Calculated properties

According to DFT-LDA, CoPdSn₂Te₂ (space group #14) has a V/N of 20.9 Å³/atom.